Computed values

The band of the wag of NH2 bonded to Hf and Si (the higher in wavenumber of 2 such; one mode per cell) at the reacting site after the step N-H* + HfCl4 → N-HfCl3* + HCl on α-cristobalite SiO2(101) with 4.9 NH2 per nm² (1.6 nm² cell) was studied in DFT (PBEsol) (remark: such values missed their lab check in r2SCAN+rVV10; one of several forms of this termination; the product may have lower forms), where its harmonic vibrational wavenumber ν̃ equals 929 cm-1.

Within HSE06 hybrid DFT, the silicon–hydrogen complex (Si_Ge–H_i) in diamond-cubic Ge in Fd-3m (at the measured lattice, charge +1, C3v symmetry, local vibrational mode: the 3rd highest of 4, a bend or wag of H across its bonds to Si and Ge, 2-fold degenerate) is found to have a harmonic frequency calculated in the 64-atom host supercell with one k-point of 358 cm-1.

Within DFT (PBEsol), the band of the O-C stretch of CH3 bonded to O (the lower in wavenumber of 2 such; 2 modes per cell) at the reacting site after the step O-H* + Hf(OMe)4 → O-Hf(OMe)3* + MeOH on HfO2(-111) (monoclinic, hydroxylated, terminal OH 2.3/nm², bridging OH 2.3/nm²) (simulation cell of 1.3 nm²) (remark: such values missed their lab check in r2SCAN+rVV10; the product may have lower forms) is found to have a harmonic vibrational frequency (intensity-weighted average) of 1054 cm-1.

Within r²SCAN+rVV10, the band of the O-H stretch of weakly hydrogen-bonded OH bonded to two Al (mixed with the O-H stretch of hydrogen-bonded OH bonded to two Al; one mode per cell) at the reacting site after the step O-H* + SiMe3Cl → O-SiMe3* + HCl on hydroxylated α-Al2O3(0001), with 15.3 bridging OH per nm² (1.4 nm² cell) (remark: such values missed their lab check in r2SCAN+rVV10; the product may have lower forms) is found to have a harmonic vibrational wavenumber ν̃ of 3846 cm-1 and a harmonic frequency with H replaced by D of 2799 cm-1.

Within rev-vdW-DF2, the band of the C-H stretch of CH bonded to two C and Hf (5 modes per cell) at the reacting site after the step Si-H* + HfCp(NMe2)3 → Si-Hf(C5H5)(NMe2)2* + HNMe2 on Si(100)-(2×1), with one H on each dimer atom (1.2 nm² cell) (remark: the product may have lower forms) is found to have a harmonic vibrational frequency (intensity-weighted average) of 3133 cm-1.

O on N's site next to interstitial H in wurtzite GaN in P63mc (charge 0, Cs symmetry, local vibrational mode: the 4th highest of 4, in a phonon gap) was studied in r2SCAN meta-GGA (remark: its lab check passed, but had no case like this), where its ω_harm equals 434 cm-1, its harmonic frequency with the defect's H replaced by D equals 427 cm-1 and its ω_harm (¹⁶O→¹⁸O at defect O) equals 416 cm-1.

Within r²SCAN+rVV10, the band of the antisymmetric Si-H stretch of SiH3 bonded to Si (one mode per cell) at the reacting site after the step SiH4(g) → SiH3* + H* (at an atom of a step's edge and the lower terrace's nearest (bare Si and bare C); with very narrow terraces) on otherwise H-covered 4H-SiC(000-1) with bilayer steps (2.6 nm² cell) (remark: the product may have lower forms) is found to have a harmonic vibrational wavenumber ν̃ of 2199 cm-1, an anharmonic vibrational frequency in the Morse approximation of 2121 cm-1 and a harmonic frequency with H replaced by D of 1588 cm-1.

The nitrogen–vacancy complex (NO–VIn) in bixbyite In2O3 (charge +4, C1 symmetry, local vibrational mode: the highest of 6 found about its light atoms) was studied in RPBE at r²SCAN's lattice (remark: its lab check passed, but had no case like this; further local modes may be missing), where its ω_harm equals 1448 cm-1.

Si on C's site next to interstitial C in C in Fd-3m (charge -2, Cs symmetry, local vibrational mode: the 2nd highest of 2) was studied in r2SCAN meta-GGA, where its ω_harm equals 1645 cm-1 and its harmonic frequency with ¹³C substituted for ¹²C at the defect C atom equals 1607 cm-1.

Within DFT (PBEsol), the band of the N-H stretch of weakly hydrogen-bonded NH bonded to Hf and Si (one mode per cell) at the reacting site after the step N-H* + Hf(NMe2)4 → N-Hf(NMe2)3* + HNMe2 on (0001) surface of β-Si3N4 bearing 6.0 NH2 and 6.0 NH per square nanometer (simulation cell of 1.5 nm²) (remark: such values missed their lab check in r2SCAN+rVV10; the product may have lower forms) is found to have a harmonic vibrational wavenumber ν̃ of 3414 cm-1.

The band of the rock of CH3 bonded to C (mixed with the C-C stretch of CH3 bonded to C; the lower in wavenumber of 2 such; one mode per cell) at the reacting site after the step EtSH → SEt* + H* (EtSH dissociates at a bond to H) on Ru(0001) with no preadsorbed species (simulation cell of 1.0 nm²) was studied in r²SCAN+rVV10 (remark: such values missed their lab check in r2SCAN+rVV10; the product may have lower forms), where its harmonic vibrational wavenumber ν̃ equals 965 cm-1 and its harmonic frequency with H replaced by D equals 743 cm-1.

The aluminum–carbon complex (AlZr–CO) in monoclinic ZrO2 in P2_1/c (charge +3, at a 3-fold site of O, C1 symmetry, local vibrational mode: the 3rd highest of 3) was studied in PBEsol at r²SCAN's lattice (remark: its lab check passed, but had no case like this; may lie within the host's longitudinal optical band), where its ω_harm equals 802 cm-1.